First-principles data

compound & case & method & remark & electron affinity (EA) [eV] \\
\hline
SbAsSeTe2 & freestanding sheet, in the unit cell of SbScSeTe2 & DFT-HSE06 & doubtful & 4.13 \\
GaTe & sheet & PBE+D4 & - & 3.77 \\